Task: estimate the r2SCAN result for the point defect v_In^{0} in InNiZrLi (F-43m) (32 atoms/cell).
Answer: total spin magnetic moment of the cell 1.074 μ_B and maximum spin magnetic moment on a single atom 0.123 μ_B

Q: What does r²SCAN+D3(BJ)+SOC give for the point defect Sn_Al in AlNb5 (C2/m) (1 out of 4)?
A: The density of states within about 0.4 eV of the Fermi energy is 0.846 states/eV per atom.

Task: estimate the r2SCAN result for In2CaS4 (I422).
Answer: hole effective mass (harmonic mean over directions) 0.795 m_e

Q: What does r²SCAN+D3(BJ)-ATM give for CaBaTe4 (P4/nbm)?
A: The calculated band gap is 0.51 eV.

Task: estimate the LDA result for RuCuBr6 (C2/m).
Answer: magnetic moment per atom 0.12 Bohr magnetons per atom

Task: estimate the r2SCAN result for Ta3WMo4Ru4Pt4 (Immm).
Answer: density 15.65 g/cm^3, nearest-neighbor distance averaged over all atoms 2.751 Å, lattice parameter a 7.817 Å, lattice parameter b 7.868 Å, c-axis length 7.919 Å and average nearest-neighbor distance around W (CN = 12) 2.758 Å

Task: estimate the HSE06 result for the point defect As_Se in ZnHg3S2Se2 (Pmm2) (1 out of 8).
Answer: calculated largest eigenvalue gap in the neighborhood of the Fermi level 0.356 eV and calculated HOMO-LUMO gap 0.000 eV

Q: What does rVV10 give for the point defect Bi_Hf in TiHfTe4 (P2/m) (1 out of 4)?
A: The density of states within about 0.4 eV of the Fermi energy is 0.381 states/eV per atom.

Task: estimate the PBEsol result for the point defect Ag_Y in YSi2 (P6/mmm) (1 out of 8).
Answer: density of states within about 0.4 eV of the Fermi energy 0.486 states/eV per atom

Q: What does PBEsol give for an Al2Cu2Co3(11-20) slab (R3m) (3.9-Å-thick slab)?
A: The surface energy per unit area is 1.85 J/m².

Task: estimate the PBEsol result for the point defect v_Zr^{0} (site 2 of 2) in Zr4Hf3N7 (R3) (28 atoms/cell).
Answer: density of states within about 0.4 eV of the Fermi energy 0.246 states/eV per atom

Task: estimate the EAM (force field) result for CuPt2Co2 (Imm2).
Answer: compression modulus 194 GPa

Task: estimate the MS0 result for B substituting for C (site 1 of 2) in Na2Ca2C3O9 (Amm2) (1 in 6).
Answer: total spin magnetic moment of the cell 1 μ_B and maximum spin magnetic moment on a single atom 0.404 μ_B

Task: estimate the r²SCAN+D3(BJ)-ATM result for a sheet of YBr3 (R-3) (4L).
Answer: calculated E_g^dir 4.543 eV

Task: estimate the HSE06 result for Nb substituting for Fe in FeSn2 (I4/mcm) (25% Nb) (remark: not the ground state).
Answer: density of states within about 0.4 eV of the Fermi energy 0.409 states/eV per atom, DOS spin polarization near E_F 12.91 %, total spin magnetic moment of the cell 6.824 μ_B and maximum spin magnetic moment on a single atom 2.973 μ_B

Q: What does HSE06 give for the point defect Hf_Y in B2 InY (Pm-3m) (1 out of 16)?
A: The density of states within about 0.4 eV of the Fermi energy is 0.476 states/eV per atom.

Q: What does TASK give for a RbO2(010) slab (C2/c) (9.0-Å-thick slab)?
A: The calculated band gap is 0.00 eV.

Task: estimate the HSE12 result for the (001) surface of Sn2HgBi2 (P-1) (23.0 Å film).
Answer: calculated band gap 0.00 eV

Task: estimate the HSE06 result for the point defect In_Bi^{0} (site 1 of 2) in BiInNi2 (P-6m2) (36 atoms/cell).
Answer: density of states within about 0.4 eV of the Fermi energy 0.405 states/eV per atom

Q: What does HSE06 give for a (100) film of AlGa3Zr3 (around 10 Å in thickness, indices relative to the ordered structure's axes, outermost Al exchanged for Ge)?
A: The density of states within about 0.2 eV of the Fermi energy is 0.296 states/eV per atom.

Task: estimate the LDA result for AlCoIrV (F-43m).
Answer: density of states within about 0.2 eV of the Fermi energy 0.653 states/eV per atom, mean carrier speed at the Fermi energy 1.833 10⁵ m/s, DOS spin polarization near E_F 80.90 % and maximum spin magnetic moment on a single atom 1.214 μ_B

Q: What does PBEsol give for the point defect Cu_Pd (next to 6 Co, 2 Ni and 4 Pd) in Ni2Pd3Co7 (Amm2) (1 out of 9)?
A: The density of states within about 0.4 eV of the Fermi energy is 0.993 states/eV per atom, the DOS spin polarization near E_F is -64.54 %, the total spin magnetic moment of the cell is 42.86 μ_B and the maximum spin magnetic moment on a single atom is 1.796 μ_B.

Q: What does r2SCAN give for MoRh6Ga (P4/mmm)?
A: The lattice parameter a is 5.404 Å, the c-axis length is 3.805 Å, the density is 11.71 g/cm^3, the nearest-neighbor distance averaged over all atoms is 2.682 Å and the average nearest-neighbor distance around Rh (CN = 12) is 2.698 Å.

Q: What does MACE-MPA-0 (machine-learned potential) give for a PdIr2Fe(11-20) slab (R3m) (6.7-Å-thick slab)?
A: The surface energy per unit area is 2.36 J/m².